| crystal | space group | system | theory | remark | result |
|---|---|---|---|---|---|
| SiOCH model surface of methylated a-SiO2 (2.8 Si-CH3/nm², 1.4 OH/nm²) | - | reaction O-H* + Ru(tmm)(CO)3 → O-Ru(CO)3(tmm·H)* (Ru(tmm)(CO)3 = tricarbonyl(trimethylenemethane)ruthenium) at a full inhibitor layer of acetic acid (bound by AcOH + OH* → C2H3O2* + H2O; 0.7 per nm²), cell footprint 1.45 nm², gas pressure set to 10 Pa | transition-state theory on r²SCAN+rVV10 | not checked against measurements; one patch of a glass that a learned potential made; the slab may have a lower form; with estimated vibrations | log10 of the prefactor of the reaction from the adsorbed state in s⁻¹ (250 °C) 13.1; log10 of the rate constant of the reaction from the adsorbed state in s⁻¹ (250 °C) -11.4 |
| bare (111)-oriented iridium surface | - | C atom (bonded to O and 2 C, and to Ir of the surface; C-O 1.39 Å, C-C 1.49 to 1.53 Å, C-surface Ir 2.15 Å) of intact adsorbed hexafluoroacetylacetone (enol), adsorption density 0.98 nm⁻² | PBEsol ΔSCF on r²SCAN+rVV10 geometries | not checked against measurements | core-level C 1s binding-energy shift (relative to C bonded to O and 2 C in gaseous Hhfac, 1.23, 1.43 and 1.54 Å from its heavy neighbours, after adding the adsorbate-free surface's work function) -3.19 eV |
| diamond cubic Si | Fd-3m | substitutional In (InSi), charge 0, spin 1/2, about Cs symmetry, nucleus: Si with 4 Si at 2.35 to 2.36 Å, 3.71 Å from the atom with the most spin, mean of 2 alike | DD-PBE0 on HSE06 geometries | the cell is far too small for this state | net spin on the atom (in its Voronoi cell) 0.024 electrons |
| HfO2 with the monoclinic P21/c structure, Gd acceptors on 6.25% of the cation sublattice, O-site vacancies (1.56%) providing charge compensation | - | polar-phase (111) in-plane lattice, ε∥ = -2%, this phase in its lowest-energy epitaxial orientation, single quasirandom Hf30Gd2O63 supercell | r²SCAN+rVV10 | the monoclinic phase is strongly distorted | effective coordination number of Gd 6.7; mean bond length of Gd 2.312 Å; effective coordination number of Hf 6.3; mean bond length of Hf 2.112 Å; effective coordination number of O 3.3; mean bond length of O 2.123 Å |
| Th3P4-type La3Te4 | - | r2SCAN-optimized geometry | LAK + Boltzmann transport with a constant mean free path | the same calculation in r2SCAN missed its lab check; without dispersion, so weakly bound layers or chains may lie too far apart | ordinary weak-field Hall coefficient at 295 K (negative if electron-like) -13.6 ×10⁻¹⁰ m³/C |
| exchange reaction SiCl(CH3)3(g) + AlCl3(g) → SiCl2(CH3)2(g) + Al(CH3)Cl2(g) | - | - | transition-state theory with Eckart tunneling on ωB97M-V//ωB97X-D3(BJ) | not checked against measurements | log10 of the rate constant in cm³ molecule⁻¹ s⁻¹ (100 °C, high-pressure limit) -33.1; log10 of the rate constant in cm³ molecule⁻¹ s⁻¹ (200 °C, high-pressure limit) -29.3; log10 of the rate constant in cm³ molecule⁻¹ s⁻¹ (300 °C, high-pressure limit) -26.8; log10 of the rate constant in cm³ molecule⁻¹ s⁻¹ (400 °C, high-pressure limit) -25.0 |
| cluster of 2 Au atoms on W(110) | - | lowest in energy among the flat-lying isomers | r²SCAN+rVV10 | - | shortest Au-Au distance within the cluster 3.04 Å; shortest distance to a surface W atom 2.67 Å; net Bader charge on the cluster -1.05 e; net Hirshfeld spin moment on the cluster 0.0 μB; adhesion energy against the free cluster frozen in this shape (positive if bound) 6.93 eV |
| single Cu adatom at an A-type step on Cu(111) with Ti in every other edge site | - | - | r²SCAN+rVV10 | this method missed its lab check on barriers; the added element's arrangement is assumed | hopping barrier on the upper terrace 0.044 eV; hopping barrier along the step's foot 0.436 eV; barrier for descending the step by a hop, from its upper edge 0.536 eV; Ehrlich-Schwoebel barrier by a hop (descent saddle less terrace saddle) 0.291 eV; barrier for descending the step by exchange, from its upper edge 0.192 eV; Ehrlich-Schwoebel barrier by exchange (descent saddle less terrace saddle) -0.053 eV |
| antipolar orthorhombic (Pbca) Hf0.5Zr0.5O2 with Sc on 6.25% of the cation sites and compensating vacancies on 1.56% of the O sites | - | clamped to the polar phase's (111) plane at -1% biaxial strain, in its own lowest orientation, one quasi-random Hf15Zr15Sc2O63 cell | LDA | not checked against measurements | energy relative to the polar Pca21 film -14.8 meV per formula unit |
| M-phase (P21/c) ZrO2 (110) film with 8 layers of metal ions and vacuum on both sides | - | 1 H2O(ads) per side per cell, cell area 39 Å² | one-shot HSE06 on r²SCAN+rVV10 orbitals and geometries | not checked against measurements; sensitive to the arrangement of H | change in ionisation energy from the bare film (from the bulk band edge, mean of both faces) 0.79 eV |
| monoclinic HfO2 | P21/c | F on O's site next to F on O's site, charge 0, on the O site with 3 Hf at 2.04 to 2.14 Å, atom: Hf with 5 O at 2.04 to 2.36 Å and 2 F at 2.20 to 2.58 Å, 1.9 Å from the defect | r2SCAN | - | Bader charge of Hf (ground state) 2.35 e; change in the Bader charge of Hf (from the perfect crystal) -0.30 e |
| NiAl | Pm-3m | interstitial O, another low site, O next to 2 Al and 4 Ni, 1.43 Å from the nearest ideal Al site | PBEsol on rescaled r²SCAN geometries | not checked against measurements | relative energy (above r2SCAN's most stable site, which has O next to 2 Al and 2 Ni; without zero-point energy) 0.13 eV |
| cubic In2O3 | - | interstitial Si (Si_i) | r2SCAN | - | Bader charge of the Si atom (defect charge +4) 3.30 e |
| *CH3NH → *CH3N + *H on the Al/Ir-terminated IrAl(110) facet | - | - | rev-vdW-DF2 | not checked against measurements | reaction energy (each species adsorbed separately) -0.32 eV |
| stack of α-In2Se3-type In2S3 (fourfold side up), α-In2Se3-type In2S3 (fourfold side down) and α-In2Se3-type In2S3 (fourfold side up) (bottom to top) in AcBbA BcCaB CbAaC stacking | - | site order: bottom to top, uppercase = anion | rev-vdW-DF2 with spin-orbit coupling | not checked against measurements | mean electrostatic potential at layer 2's atoms minus layer 1's (from the bottom) 24.4 mV; mean electrostatic potential at layer 3's atoms minus layer 2's (from the bottom) 5.5 mV |
| SiGe:Al (F-43m, [Al] = 1.5×10²¹ cm⁻³, 6.25% of the Ge sublattice) | - | ordered alloy, periodically repeated neutral dopants, lattice constants fixed at the undoped r2SCAN values, no SOC | TASK on r²SCAN geometries | not checked against measurements | Fermi level below the valence band edge (undoped host with as many holes in rigid bands) 0.501 eV; density of states at the Fermi level (undoped host with as many holes in rigid bands) 5e+21 per eV per cm³ |
| the gas-phase dissociative ionization e⁻ + CHI → CH⁺ + I + 2 e⁻ | - | - | CCSD(T)//ωB97X-D3(BJ) | a ground state's spin is unsure; spin-contaminated | thermochemical threshold energy at 0 K 13.22 eV |
| In-Ga-Zn oxide (amorphous, 3:1:1 metal atomic ratio) | - | In atom (bonded to 4 O and 1 H; to 5 O without the defect; 1.99 Å from the defect) at interstitial H (charge -1; as H on metal; nearest metals In at 1.9 Å, In at 2.0 Å, In at 2.7 Å, Zn at 2.9 Å and In at 3.2 Å) | LAK on r²SCAN geometries | such values missed their lab check, which had only other elements; a learned potential made the glass; usually not the lowest form at this charge; includes a lasting rearrangement of the glass; the sign means little, as η is near 1 | quadrupole coupling C_Q of ¹¹⁵In -215 MHz |
| the gas-phase ion-pair formation e⁻ + GaBrI → GaBr⁺ + I⁻ + e⁻ | - | - | ωB97M-V//ωB97X-D3(BJ) | not checked against measurements | thermochemical threshold energy at 0 K 7.49 eV |
| Mo(110) with one threefold-site O atom per two top-layer Mo atoms (2×1 periodicity) | - | surface O atom (bonded to 3 Mo, and to Mo of the adsorbate; 0.1 Å above the adsorbate-free surface's top heavy atom; one of 2 alike) beside reacted MoCl5 (split into Cl4Mo (on Mo and O) and Cl (on Mo)), adsorption density 0.89 nm⁻² | r²SCAN+rVV10 | other products may be lower | shortest bond length O-Mo 2.05 Å; longest bond length O-Mo 2.15 Å; bond length O-Mo (to the adsorbate) 2.14 Å |
| bare (111)-oriented rhodium surface | - | surface Rh atom (bonded to 9 Rh, and to O of the adsorbate; 0.1 Å above the adsorbate-free surface's top heavy atom) beside intact adsorbed H2O, adsorption density 1.01 nm⁻² | r²SCAN ΔSCF on r²SCAN+rVV10 geometries | - | core-level Rh 3d5/2 binding energy (from the Fermi level, calibrated to one measured line) 307.02 eV; core-level Rh 3d5/2 binding-energy shift (relative to the substrate's own line) -0.20 eV; initial-state part of the Rh 3d5/2 shift (relative to the substrate's own line) -0.26 eV; final-state (screening) part of the Rh 3d5/2 shift (relative to the substrate's own line) 0.06 eV |
| PtAl2 | Fm-3m | cleavage on the (100) plane, fluorite-type structure, cut between atomic planes 1.47 Å apart, with Pt outermost on one side and Al on the other | r2SCAN | not checked against measurements | relaxed work of separation (both faces together, in the 1×1 cell) 3.73 J/m²; rigid work of separation (both faces together, unrelaxed) 3.93 J/m²; peak traction (in rigid separation) 23.0 GPa; opening at the peak traction 0.7 Å; rigid work of separation per broken bond 0.71 eV |
| amorphous In-Ga oxide (In:Ga = 1:1) | - | In atom (bonded to 6 O; 2.74 Å from the defect) at an O vacancy (charge +2; the missing O was bonded to 3 In and 1 Ga; nearest metals Ga at 2.0 Å, In at 2.3 Å, In at 2.5 Å, In at 2.7 Å and In at 3.3 Å) | r2SCAN | not checked against measurements; a learned potential made the glass; without the cell's charged background, about 0.2 eV higher per unit of positive charge; with the core hole its sign may differ | initial-state In 1s binding-energy shift (relative to its element's mean in the defect-free film) -0.07 eV; initial-state In 1s binding-energy shift (relative to the same atom without the defect) 0.14 eV |
| an isolated pair of neutral Si and Au atoms | - | lowest electronic state found | scalar-relativistic r²SCAN | - | energy of the next electron configuration found above the lowest (1.2 Å apart) 0.15 eV; energy of the next electron configuration found above the lowest (1.3 Å apart) 0.59 eV; energy of the next electron configuration found above the lowest (1.4 Å apart) 0.89 eV |
| amorphous Al2O3 with 7.2 OH/nm² | - | reaction MoCl5 → MoCl4* + Cl* at a full inhibitor layer of trichloro(propyl)silane (bound by Si(nPr)Cl3 + H* → SiC3H7Cl2* + HCl; 2.7 per nm²), less one molecule per cell,, cell footprint 1.11 nm², gas pressure set to 10 Pa | transition-state theory on r²SCAN+rVV10 | not checked against measurements; one patch of a glass that a learned potential made; the product can fall back, so it assumes a further step that takes 1 s; the slab has a lower form; with estimated vibrations | log10 of the net rate per site in s⁻¹, ignoring competing reactions (250 °C) -9.2; log10 of the net rate per site in s⁻¹, ignoring competing reactions (400 °C) -10.2; log10 of the net rate per site in s⁻¹, ignoring competing reactions (550 °C) -10.8 |
| alpha-quartz GeO2 | - | Y at the Ge position (YGe) | DD-RSH-CAM | not converged with the cell's size; the host's gap may be too wide; this method missed its lab check | transition level above valence band (+3/0) 3.56 eV; transition level below conduction band (+3/0) 5.10 eV |
| amorphous MoO3, OH coverage 4.1 nm⁻² (native MoOx model) | - | reaction Si(nPr)(OMe)3 → Si(nPr)(OMe)2* + OMe* (Si(nPr)(OMe)3 = trimethoxy(propyl)silane), cell footprint 1.46 nm², gas pressure set to 10 Pa | transition-state theory on HSE06-D3(BJ)//r²SCAN+rVV10 | r2SCAN+rVV10 missed its lab check on sticking probabilities; from a constrained structure, not a true saddle; one patch of a glass that a learned potential made; the product can fall back, so it assumes a further step that takes 1 s; with estimated vibrations | log10 of the net rate per site in s⁻¹, ignoring competing reactions (150 °C) -3.2; log10 of the net rate per site in s⁻¹, ignoring competing reactions (250 °C) -3.8; log10 of the net rate per site in s⁻¹, ignoring competing reactions (350 °C) -5.7; log10 of the net rate per site in s⁻¹, ignoring competing reactions (450 °C) -7.1 |
| amorphous InGaZnO4 | - | O atom (bonded to 1 In and 2 Ga; 1.80 Å from the defect) at interstitial H (charge +1; as a hydroxyl; nearest metals In at 2.3 Å, Ga at 2.4 Å, In at 2.5 Å, Ga at 2.6 Å and Ga at 2.9 Å) | LAK on r²SCAN geometries | such values missed their lab check; a learned potential made the glass | quadrupole coupling C_Q of ¹⁷O 4.35 MHz |
| YAuSn | P63mc | r2SCAN structure | r²SCAN + SOC + Boltzmann transport with a constant mean free path | not checked against measurements | transverse orbital magnetoresistance Δρ/ρ (averaged over three axes, with field times mean free path at 100 T nm) 1.8 %; transverse orbital magnetoresistance Δρ/ρ (averaged over three axes, with field times mean free path at 1000 T nm) 110 %; longitudinal orbital magnetoresistance Δρ/ρ (averaged over three axes, with field times mean free path at 100 T nm) 0.30 %; longitudinal orbital magnetoresistance Δρ/ρ (averaged over three axes, with field times mean free path at 1000 T nm) 8.4 % |
| gas-phase dissociative electron attachment e⁻ + Al(iBu)Cl2 → Al(iBu)Cl + Cl⁻ | - | - | ωB97M-V//ωB97X-D3(BJ) | not checked against measurements | thermochemical threshold energy at 0 K 1.59 eV |
| Gd,F-codoped polar orthorhombic ZrO2 (Pca2₁) with Gd on 3.12% of cation sites and F on 1.56% of anion sites | - | zero pressure, single Zr31GdO63F SQS realization, lowest switching path found with all atoms free to move independently, 32 f.u. | r2SCAN | not checked against measurements; its saddle is one of uniform reversal | switching barrier 38.5 meV per formula unit |
| gas-phase reaction Al(GeH3)Cl2⁻ → AlCl2⁻ + GeH3 | - | - | ωB97M-V//ωB97X-D3(BJ) | not checked against measurements | dissociation energy at 0 K 1.72 eV |